Calculated properties

Crystal  Symmetry  Theory  Result
Y4Ir2N  Fd-3m, No. 227  r2SCAN  volume 19.8 Å^3/atom
Ru2GaP  P21, No. 4  HSE06  calculated lowest direct bandgap 0.59 eV
ScZrRu2  Fm-3m, No. 225  r2SCAN  net magnetic moment μ 0.00 Bohr magnetons per atom
LuMgCu  P-62m, No. 189  r2SCAN  B_0 69 GPa